Calculated properties

r²SCAN run on SnBeLiPN4 [#7], H(i) finished: H binding energy (one added atom) = -1.98 eV, lattice volume expansion due to a single hydrogen interstitial = 8.0 Å³, M_tot(host cell + one H atom) − M_tot(host cell) = 1 μB
r²SCAN run on Zn2MgRb2Si2H10(100) slab [#2] finished: surface energy γ = 0.1 J m-2
r²SCAN run on Ni2GaSi3 [Pn-3m], interstitial H finished: M_tot(host cell + one H atom) − M_tot(host cell) = 0.00 μB
r²SCAN+rVV10 run on MgBaCsF5 [#129] finished: density ρ = 5.06 g/cm^3, energy relative to competing phases = 3 meV atom⁻¹, crystal binding energy relative to isolated atoms = 4.96 eV per atom